Relaxed structures from a DFT study of an O vacancy near the interface of amorphous SiO2 on β-Ga2O3(-201)

They can include metastable forms and reference structures, such as a clean host or a free molecule. Learned potentials proposed many of the starting structures, and made any amorphous part.

A periodic cell (Ga60O155Si33, charge +2), relaxed in r2SCAN:
248
Lattice="10.5862 0 0 0.3246 10.5813 0 0 0 27.0751" pbc="T T T"
Ga 4.297 6.71 0.102
Si 2.937 9.663 0.13
Ga 8.006 0.599 0.369
Ga 10.254 2.875 0.646
Ga 1.712 4.807 0.679
O 9.812 1.074 0.814
O 3.485 5.216 0.793
O 3.364 8.237 0.801
O 5.911 7.162 0.874
O 7.965 9.424 0.922
O 1.457 3.009 0.991
O 8.898 6.498 1.099
O 10.766 8.797 1.304
O 2.059 0.024 1.36
O 6.931 1.641 1.388
O 6.286 4.453 1.44
Ga 6.293 8.852 1.417
O 4.099 2.376 1.497
O 9.056 3.814 1.602
O 5.048 10.142 1.61
O 0.809 5.993 1.723
Ga 0.158 0.073 2.247
Ga 4.552 4.106 2.208
Ga 7.427 3.217 2.335
Ga 6.617 6.08 2.304
Ga 8.964 8.481 2.287
Ga 5.333 1.24 2.361
Ga 2.459 2.162 2.412
Ga 9.656 5.398 2.55
Ga 1.184 7.511 2.721
Ga 3.529 9.755 2.8
O 7.192 7.986 3.003
O 0.793 1.54 3.249
O 9.542 10.046 3.247
O 2.959 3.732 3.356
O 5.087 5.676 3.35
O 1.727 9.224 3.423
O 5.784 2.866 3.466
O 7.94 5.281 3.46
O 9.992 7.287 3.468
O 6.379 0.062 3.634
O 3.47 0.855 3.578
O 8.541 2.239 3.654
O 0.141 4.353 3.725
O 2.36 6.512 3.748
O 4.58 8.483 3.664
Ga 8.042 0.58 4.205
Ga 10.227 2.66 4.226
Ga 1.838 4.813 4.276
Ga 4.075 6.822 4.306
Ga 6.238 9.015 4.327
Ga 5.584 3.082 5.287
Ga 7.744 5.223 5.317
Ga 1.519 9.413 5.348
Ga 3.403 0.971 5.44
Ga 9.884 7.319 5.377
O 1.016 7.725 5.836
O 3.235 9.823 5.824
O 5.113 1.407 5.898
O 7.276 3.542 5.861
O 9.445 5.625 5.886
O 0.025 0.057 6.016
O 6.55 6.435 6
O 8.675 8.538 5.981
O 7.878 0.715 6.067
O 2.216 2.177 6.098
O 10.08 2.81 6.083
O 4.41 4.265 6.061
O 1.664 4.921 6.115
O 3.833 7.022 6.118
O 5.992 9.165 6.117
Ga 0.669 1.581 7.133
Ga 8.283 2.464 7.096
Ga 10.486 4.542 7.137
Ga 5.037 5.786 7.125
Ga 2.068 6.654 7.119
Ga 7.172 7.925 7.143
Ga 9.359 10.057 7.079
Ga 6.089 0.369 7.173
Ga 2.878 3.681 7.158
Ga 4.226 8.796 7.153
O 9.489 1.222 8.101
O 3.267 5.411 8.134
O 0.514 6.083 8.128
O 5.431 7.54 8.109
O 2.655 8.211 8.091
O 7.605 9.676 8.1
O 4.832 10.363 8.116
O 6.774 1.88 8.189
O 1.088 3.321 8.176
O 8.935 3.949 8.173
O 10.412 8.937 8.217
O 1.706 0.478 8.303
O 6.097 4.71 8.302
O 8.247 6.804 8.269
O 3.92 2.602 8.368
Ga 9.925 7.281 8.849
Ga 7.764 5.149 8.927
Ga 1.497 9.397 8.878
Ga 3.367 0.946 9.004
Ga 5.589 3.065 8.988
Ga 9.342 1.343 9.956
Ga 3.127 5.52 10.004
Ga 5.264 7.666 9.987
Ga 7.429 9.814 9.985
Ga 0.949 3.424 10.064
O 6.998 8.077 10.391
O 9.165 10.232 10.385
O 4.83 5.954 10.464
O 0.423 1.758 10.574
O 2.639 3.864 10.61
O 2.016 6.775 10.744
O 9.811 7.31 10.687
O 4.172 8.926 10.67
O 1.311 9.426 10.698
O 5.967 0.371 10.813
O 3.147 1.144 10.804
O 5.612 3.236 10.832
O 7.655 5.201 10.787
O 10.344 4.577 10.923
O 8.313 2.283 11.27
Ga 7.976 7.041 11.621
Ga 10.218 9.175 11.617
Ga 0.487 6.179 11.69
Ga 2.688 8.369 11.743
Ga 5.746 4.92 11.814
Ga 1.487 0.7 11.921
Ga 6.424 1.835 11.98
Ga 3.551 2.799 12.026
Ga 8.765 4.136 11.996
Ga 4.662 10.452 11.969
O 8.637 8.661 12.456
O 10.376 0.17 12.645
O 6.372 6.481 12.628
O 2.937 9.998 12.696
O 4.765 1.586 12.797
O 4.202 4.42 12.833
O 0.7 7.856 12.809
O 1.933 2.303 12.93
O 8.98 5.957 12.945
Ga 9.122 1.409 12.953
O 1.425 5.149 12.994
O 3.66 7.281 12.982
O 7.004 3.699 13.146
O 5.707 9.374 13.174
O 7.475 0.748 13.352
O 9.691 3.104 13.352
Ga 3.095 5.688 13.581
Ga 7.482 9.514 13.56
Ga 0.849 3.536 13.734
Ga 5.384 7.641 13.708
Si 8.428 6.581 14.428
Si 0.572 7.881 14.444
O 7.398 7.854 14.54
Si 7.012 3.871 14.805
O 0.882 9.386 14.896
O 1.688 6.86 15.026
O 9.798 7.226 15.044
O 7.815 5.254 15.162
O 5.509 3.964 15.425
O 0.754 4.187 15.441
O 4.855 7.263 15.398
O 7.675 2.554 15.501
O 9.249 0.376 15.6
O 3.156 5.151 15.616
Si 1.519 5.499 15.924
Si 0.499 10.448 16.039
O 1.134 1.17 16.209
O 3.258 2.758 16.344
Si 4.195 4.067 16.331
Si 8.104 1.268 16.37
Si 4.878 8.048 16.762
O 3.93 9.39 16.846
O 6.852 0.368 16.887
Si 2.108 2.021 17.21
O 6.39 8.498 17.213
O 0.952 5.962 17.336
O 0.585 9.561 17.381
O 8.901 1.721 17.694
O 4.527 4.533 17.85
O 4.252 7.121 17.953
Si 6.755 9.84 18.027
O 2.953 1.067 18.183
O 1.29 3.007 18.216
O 8.066 4.143 18.201
Si 3.821 10.15 18.279
Si 4.856 5.863 18.738
Si 10.756 6.29 18.71
O 9.131 6.447 18.665
O 5.365 10.217 18.843
Si 8.456 2.724 18.855
O 6.451 6.1 18.889
Si 1.051 9.198 18.876
Si 7.909 5.476 19.111
O 8.003 9.617 19.062
O 2.629 9.447 19.173
O 0.771 7.665 19.259
O 7.127 2.179 19.627
Si 0.631 3.472 19.626
O 0.527 5.078 19.7
O 9.745 2.834 19.818
O 10.633 10.096 19.787
O 4.164 5.794 20.201
Si 9.093 9.833 20.247
O 8.01 5.016 20.672
O 1.459 3.07 20.933
Si 7.136 1.555 21.128
O 8.342 0.506 21.156
O 9.185 8.568 21.274
O 5.77 0.724 21.449
O 3.678 2.188 21.769
Si 4.38 5.487 21.772
O 3.526 10.145 21.783
O 5.703 4.589 21.923
Si 7.298 4.384 21.984
Si 4.33 0.783 22.137
O 7.476 2.773 22.139
Si 2.49 3.21 22.132
O 0.755 0.704 22.239
O 3.086 4.678 22.329
Si 2.023 9.964 22.392
O 1.014 8.704 22.507
O 4.548 6.79 22.705
Si 9.905 8.611 22.718
O 7.946 5.111 23.259
O 9.4 7.321 23.542
O 9.429 9.95 23.515
O 1.777 2.725 23.56
Si 1.011 1.335 23.717
O 4.534 0.752 23.765
O 2.424 10.538 24.029
Si 8.131 6.458 24.119
Si 5.101 7.292 24.145
O 6.74 7.311 24.118
O 4.52 8.818 24.229
Si 4.034 10.267 24.624
O 10.426 1.226 24.788
Si 9.169 0.128 24.937
O 4.491 6.515 25.399
O 7.937 0.876 25.621
O 8.489 5.985 25.621
O 9.792 9.512 25.989
O 1.704 9.261 26.238
O 3.95 10.462 26.206
O 10.761 7.102 26.326
O 10.562 4.609 26.717
Si 0.309 8.639 26.722
Si 9.625 6.002 26.756

A periodic cell (Ga60O155Si33, charge +1, net moment 1 μB), relaxed in r2SCAN:
248
Lattice="10.5862 0 0 0.3246 10.5813 0 0 0 27.0751" pbc="T T T"
Ga 4.286 6.734 0.103
Si 2.933 9.648 0.126
Ga 8.021 0.572 0.36
Ga 10.303 2.83 0.61
Ga 1.757 4.771 0.682
O 9.829 1.045 0.838
O 3.522 5.207 0.799
O 5.911 7.146 0.889
O 3.315 8.224 0.874
O 1.493 2.979 1.024
O 7.996 9.408 0.965
O 8.918 6.421 1.072
O 10.744 8.781 1.336
O 2.1 0.035 1.375
O 6.97 1.611 1.418
O 6.319 4.43 1.447
Ga 6.321 8.833 1.4
O 4.136 2.358 1.512
O 9.108 3.761 1.596
O 5.093 10.121 1.641
O 0.845 5.959 1.733
Ga 4.582 4.088 2.21
Ga 0.184 0.061 2.255
Ga 7.468 3.196 2.329
Ga 6.645 6.06 2.3
Ga 8.985 8.497 2.341
Ga 5.367 1.221 2.372
Ga 2.492 2.125 2.418
Ga 9.685 5.365 2.525
Ga 1.211 7.499 2.691
Ga 3.552 9.724 2.776
O 7.213 7.964 3.019
O 0.822 1.514 3.281
O 9.575 10.044 3.299
O 2.986 3.709 3.368
O 5.117 5.656 3.361
O 1.746 9.207 3.425
O 5.813 2.851 3.477
O 7.971 5.256 3.456
O 10.014 7.269 3.47
O 3.495 0.824 3.587
O 6.401 0.055 3.669
O 8.558 2.241 3.685
O 0.155 4.344 3.744
O 4.59 8.47 3.689
O 2.373 6.504 3.758
Ga 8.062 0.579 4.222
Ga 10.254 2.645 4.228
Ga 1.858 4.8 4.268
Ga 4.092 6.802 4.304
Ga 6.251 9.001 4.327
Ga 5.603 3.065 5.29
Ga 7.765 5.201 5.308
Ga 1.535 9.397 5.338
Ga 3.421 0.951 5.439
Ga 9.907 7.298 5.37
O 3.244 9.809 5.846
O 5.125 1.395 5.918
O 7.289 3.531 5.883
O 9.458 5.612 5.901
O 1.031 7.714 5.852
O 0.046 0.035 6.036
O 6.573 6.411 6.01
O 8.7 8.515 5.996
O 7.896 0.702 6.088
O 2.237 2.155 6.113
O 10.099 2.793 6.093
O 4.43 4.245 6.074
O 1.682 4.904 6.116
O 3.851 7.002 6.123
O 6.011 9.146 6.124
Ga 0.687 1.562 7.14
Ga 8.302 2.448 7.106
Ga 10.504 4.523 7.137
Ga 5.056 5.768 7.127
Ga 2.086 6.637 7.119
Ga 7.191 7.905 7.143
Ga 9.379 10.037 7.087
Ga 6.107 0.351 7.179
Ga 2.896 3.664 7.161
Ga 4.243 8.778 7.155
O 9.505 1.206 8.116
O 3.281 5.393 8.14
O 0.531 6.064 8.135
O 5.447 7.522 8.115
O 2.675 8.189 8.103
O 7.62 9.658 8.109
O 4.851 10.344 8.129
O 6.79 1.863 8.207
O 1.104 3.305 8.184
O 8.953 3.932 8.187
O 10.424 8.922 8.236
O 1.72 0.463 8.32
O 6.109 4.696 8.317
O 8.258 6.79 8.285
O 3.932 2.588 8.382
Ga 7.778 5.131 8.934
Ga 9.941 7.261 8.855
Ga 1.514 9.377 8.883
Ga 3.384 0.928 9.011
Ga 5.602 3.049 8.997
Ga 9.347 1.331 9.968
Ga 3.132 5.509 10.006
Ga 5.269 7.654 9.99
Ga 7.432 9.804 9.989
Ga 0.955 3.413 10.068
O 6.999 8.069 10.405
O 9.165 10.223 10.4
O 4.833 5.943 10.473
O 0.428 1.749 10.585
O 2.643 3.855 10.618
O 2.016 6.764 10.742
O 9.814 7.296 10.694
O 4.176 8.916 10.671
O 1.315 9.414 10.705
O 5.969 0.363 10.816
O 3.153 1.133 10.812
O 5.616 3.226 10.843
O 7.66 5.188 10.796
O 10.347 4.564 10.93
O 8.316 2.274 11.281
Ga 7.978 7.029 11.629
Ga 10.221 9.163 11.625
Ga 0.493 6.166 11.694
Ga 2.691 8.358 11.744
Ga 5.745 4.91 11.826
Ga 1.49 0.69 11.928
Ga 6.427 1.826 11.989
Ga 3.553 2.792 12.036
Ga 8.767 4.123 12.005
Ga 4.665 10.444 11.973
O 8.642 8.646 12.47
O 6.373 6.471 12.637
O 10.379 0.16 12.652
O 2.941 9.986 12.701
O 4.767 1.576 12.805
O 4.201 4.413 12.846
O 0.698 7.847 12.814
O 1.935 2.294 12.937
Ga 9.124 1.394 12.977
O 1.431 5.136 12.992
O 8.977 5.942 12.955
O 3.663 7.265 12.97
O 6.994 3.688 13.161
O 5.711 9.363 13.175
O 7.472 0.734 13.35
O 9.693 3.091 13.36
Ga 3.093 5.684 13.6
Ga 7.484 9.501 13.572
Ga 0.851 3.529 13.742
Ga 5.38 7.634 13.714
Si 8.422 6.566 14.437
Si 0.565 7.871 14.449
O 7.393 7.84 14.549
Si 6.999 3.86 14.822
O 0.862 9.372 14.913
O 1.69 6.851 15.015
O 9.795 7.209 15.049
O 7.806 5.243 15.172
O 0.739 4.196 15.44
O 4.81 7.269 15.39
O 7.664 2.542 15.506
O 5.5 3.961 15.455
O 9.216 0.361 15.578
O 3.146 5.139 15.618
Si 1.512 5.5 15.931
Si 0.466 10.446 16.045
O 1.099 1.175 16.167
O 3.239 2.74 16.323
Si 4.173 4.051 16.348
Si 8.084 1.25 16.377
Si 4.815 8.052 16.761
O 6.818 0.367 16.881
O 3.854 9.381 16.85
Si 2.065 2.023 17.183
O 6.326 8.515 17.187
O 0.95 5.987 17.332
O 0.534 9.596 17.403
O 8.903 1.678 17.692
O 4.459 4.518 17.874
O 4.202 7.105 17.942
Si 6.694 9.844 18.022
O 1.236 3.034 18.147
O 2.881 1.065 18.17
O 8.096 4.096 18.16
Si 3.749 10.147 18.289
O 9.097 6.435 18.6
Si 4.851 5.864 18.724
O 6.451 6.079 18.707
Si 10.718 6.301 18.695
O 5.301 10.227 18.821
Si 8.457 2.687 18.856
Si 0.975 9.225 18.915
Si 7.884 5.448 19.031
O 7.925 9.597 19.06
O 2.56 9.447 19.171
O 0.695 7.681 19.258
O 7.102 2.151 19.583
Si 0.625 3.475 19.592
O 0.471 5.079 19.673
O 9.749 2.806 19.819
O 10.523 10.108 19.797
O 4.296 5.841 20.235
Si 8.993 9.813 20.272
O 7.896 5.003 20.591
O 1.554 3.094 20.824
Si 7.011 1.55 21.1
O 8.202 0.479 21.171
O 9.079 8.55 21.291
O 5.611 0.812 21.42
O 3.427 10.311 21.711
Si 4.401 5.604 21.839
O 3.659 2.372 21.983
Si 7.305 4.388 21.973
O 7.364 2.776 22.082
O 5.744 4.755 22.128
Si 4.192 0.88 22.188
Si 2.412 3.364 22.16
O 3.044 4.84 22.286
O 0.932 8.763 22.381
O 0.885 0.719 22.522
Si 2.066 9.937 22.599
O 4.528 6.939 22.748
Si 9.898 8.619 22.697
O 8.244 4.966 23.144
Si 0.234 1.944 23.359
O 1.457 3.049 23.457
O 9.48 7.292 23.531
O 9.384 9.931 23.529
O 4.389 0.74 23.801
O 2.734 9.601 24.032
Si 8.304 6.292 24.055
O 6.84 6.945 24.053
Si 5.264 7.285 24.167
O 5.278 8.886 24.375
Si 4.19 10.033 24.605
O 10.33 1.294 24.807
Si 9.145 0.141 24.934
O 4.473 6.615 25.4
O 7.873 0.833 25.637
O 8.622 5.823 25.568
O 9.755 9.517 26.006
O 4.022 10.281 26.203
O 1.648 9.311 26.314
O 10.778 7.104 26.352
O 10.654 4.574 26.726
Si 9.69 5.951 26.748
Si 0.272 8.649 26.738

A periodic cell (Ga60O155Si33, charge +2), relaxed in HSE06:
248
Lattice="10.5862 0 0 0.3246 10.5813 0 0 0 27.0751" pbc="T T T"
Ga 4.306 6.707 0.089
Si 2.94 9.66 0.129
Ga 8.001 0.608 0.358
Ga 10.249 2.893 0.652
Ga 1.706 4.824 0.684
O 9.799 1.096 0.814
O 3.478 5.224 0.783
O 3.38 8.236 0.773
O 5.908 7.167 0.882
O 7.953 9.44 0.925
O 1.448 3.029 0.999
O 8.902 6.51 1.097
O 10.758 8.812 1.308
O 2.055 0.011 1.36
O 6.923 1.65 1.376
Ga 6.284 8.86 1.413
O 4.087 2.387 1.509
O 6.275 4.463 1.453
O 9.047 3.827 1.604
O 5.042 10.149 1.62
O 0.801 6.008 1.73
Ga 0.144 0.089 2.24
Ga 4.542 4.117 2.21
Ga 7.417 3.221 2.323
Ga 6.601 6.089 2.315
Ga 8.95 8.502 2.293
Ga 5.328 1.252 2.351
Ga 2.449 2.183 2.422
Ga 9.644 5.411 2.546
Ga 1.164 7.523 2.733
Ga 3.514 9.775 2.803
O 7.177 8.011 3.002
O 0.778 1.555 3.238
O 9.53 10.067 3.24
O 5.069 5.693 3.349
O 2.946 3.753 3.353
O 1.718 9.231 3.429
O 5.778 2.873 3.464
O 7.933 5.312 3.463
O 9.978 7.308 3.472
O 6.37 0.082 3.635
O 3.446 0.869 3.584
O 8.532 2.251 3.65
O 10.717 4.365 3.724
O 4.562 8.501 3.667
O 2.344 6.523 3.752
Ga 8.032 0.595 4.203
Ga 10.214 2.674 4.221
Ga 1.823 4.827 4.277
Ga 4.057 6.839 4.302
Ga 6.216 9.04 4.32
Ga 5.586 3.08 5.287
Ga 7.745 5.226 5.318
Ga 3.401 0.973 5.447
Ga 9.883 7.323 5.382
Ga 1.519 9.414 5.353
O 1.013 7.728 5.835
O 3.233 9.826 5.826
O 5.111 1.407 5.895
O 7.277 3.545 5.853
O 9.445 5.629 5.882
O 0.03 0.054 6.031
O 6.555 6.43 6.016
O 8.681 8.536 5.998
O 7.883 0.717 6.064
O 2.22 2.174 6.116
O 10.082 2.81 6.079
O 4.416 4.258 6.073
O 1.665 4.921 6.115
O 3.834 7.02 6.116
O 5.994 9.164 6.112
Ga 0.666 1.584 7.136
Ga 8.281 2.468 7.094
Ga 10.484 4.545 7.136
Ga 5.038 5.787 7.121
Ga 2.067 6.656 7.119
Ga 7.171 7.927 7.141
Ga 9.359 10.059 7.081
Ga 6.085 0.372 7.174
Ga 2.879 3.684 7.16
Ga 4.225 8.799 7.155
O 9.483 1.23 8.104
O 3.263 5.414 8.134
O 0.508 6.092 8.116
O 5.428 7.546 8.107
O 2.649 8.218 8.08
O 7.598 9.683 8.1
O 4.823 10.373 8.107
O 6.765 1.889 8.174
O 1.081 3.327 8.178
O 8.927 3.959 8.158
O 10.409 8.941 8.224
O 1.7 0.481 8.311
O 6.095 4.715 8.307
O 8.246 6.809 8.274
O 3.918 2.608 8.376
Ga 9.923 7.285 8.85
Ga 7.763 5.154 8.924
Ga 1.494 9.398 8.878
Ga 3.361 0.952 9
Ga 5.589 3.07 8.985
Ga 9.352 1.332 9.959
Ga 3.132 5.513 10.004
Ga 5.271 7.66 9.986
Ga 7.437 9.805 9.986
Ga 0.951 3.422 10.066
O 7.002 8.07 10.388
O 9.169 10.227 10.383
O 4.832 5.951 10.463
O 0.427 1.756 10.572
O 2.639 3.862 10.609
O 9.818 7.301 10.687
O 4.183 8.913 10.678
O 1.314 9.408 10.697
O 5.979 0.359 10.819
O 3.148 1.139 10.801
O 5.634 3.234 10.827
O 7.665 5.199 10.785
O 2.028 6.763 10.76
O 10.353 4.572 10.933
O 8.322 2.276 11.269
Ga 7.976 7.036 11.621
Ga 10.223 9.168 11.619
Ga 0.494 6.178 11.692
Ga 2.698 8.363 11.744
Ga 5.747 4.916 11.811
Ga 1.49 0.698 11.924
Ga 6.427 1.829 11.973
Ga 3.546 2.792 12.028
Ga 8.768 4.135 11.995
Ga 4.666 10.447 11.967
O 8.635 8.657 12.444
O 10.376 0.172 12.632
O 6.369 6.477 12.624
O 2.94 9.995 12.685
O 4.768 1.582 12.781
O 4.2 4.415 12.82
O 0.692 7.851 12.818
Ga 9.122 1.409 12.942
O 1.93 2.303 12.927
O 8.972 5.953 12.945
O 1.425 5.148 13.002
O 3.66 7.276 12.996
O 7.007 3.693 13.149
O 5.707 9.367 13.172
O 7.482 0.74 13.345
O 9.695 3.098 13.344
Ga 7.48 9.51 13.545
Ga 3.097 5.678 13.575
Ga 0.847 3.536 13.732
Ga 5.385 7.638 13.712
Si 8.422 6.576 14.421
Si 0.561 7.876 14.45
O 7.402 7.852 14.527
Si 7.011 3.867 14.804
O 0.862 9.382 14.907
O 1.677 6.86 15.035
O 9.789 7.217 15.042
O 7.809 5.251 15.157
O 5.508 3.962 15.422
O 0.765 4.182 15.439
O 4.868 7.274 15.409
O 7.67 2.553 15.507
O 9.261 0.394 15.624
O 3.158 5.153 15.609
Si 1.52 5.496 15.922
Si 0.504 10.449 16.052
O 1.155 1.158 16.228
Si 4.201 4.078 16.334
Si 8.111 1.279 16.387
O 3.261 2.774 16.362
Si 4.896 8.054 16.772
O 6.868 0.375 16.909
O 3.945 9.39 16.856
Si 2.125 2.016 17.224
O 6.407 8.508 17.212
O 0.955 5.946 17.337
O 0.59 9.562 17.39
O 8.902 1.743 17.706
O 4.547 4.553 17.843
O 4.28 7.133 17.971
Si 6.766 9.841 18.037
O 2.989 1.069 18.182
O 1.304 2.986 18.239
O 8.072 4.152 18.221
Si 3.836 10.148 18.286
Si 4.881 5.87 18.744
Si 10.777 6.283 18.716
O 9.154 6.441 18.692
Si 8.463 2.737 18.872
O 6.472 6.111 18.896
Si 1.059 9.197 18.88
O 5.376 10.207 18.852
Si 7.924 5.482 19.131
O 8.006 9.612 19.076
O 2.632 9.462 19.174
O 0.797 7.66 19.251
O 7.14 2.187 19.645
Si 0.646 3.47 19.638
O 0.559 5.075 19.702
O 9.755 2.847 19.827
O 10.632 10.081 19.792
O 4.199 5.779 20.209
Si 9.096 9.828 20.257
O 8.007 5.017 20.688
O 1.462 3.075 20.954
Si 7.143 1.557 21.14
O 8.341 0.501 21.163
O 9.194 8.569 21.287
O 5.773 0.735 21.459
O 3.677 2.183 21.783
Si 4.395 5.488 21.784
O 3.537 10.143 21.801
Si 7.311 4.382 22.004
O 5.719 4.602 21.971
Si 4.337 0.784 22.149
Si 2.498 3.212 22.145
O 0.774 0.704 22.249
O 7.481 2.772 22.152
O 3.101 4.677 22.332
Si 2.036 9.965 22.409
O 1.024 8.709 22.518
O 4.544 6.802 22.703
Si 9.918 8.612 22.726
O 7.982 5.101 23.27
O 9.412 7.322 23.545
O 9.444 9.947 23.524
O 1.786 2.728 23.572
Si 1.023 1.337 23.724
O 4.544 0.751 23.774
O 2.435 10.54 24.036
Si 8.146 6.455 24.119
Si 5.115 7.292 24.139
O 6.75 7.297 24.099
O 4.543 8.819 24.242
Si 4.045 10.265 24.629
O 10.434 1.229 24.785
Si 9.177 0.136 24.936
O 4.514 6.511 25.39
O 7.943 0.884 25.612
O 8.495 5.995 25.624
O 9.795 9.533 26.002
O 1.701 9.267 26.243
O 3.95 10.463 26.207
O 10.758 7.119 26.331
O 10.561 4.625 26.725
Si 0.307 8.652 26.73
Si 9.628 6.016 26.761
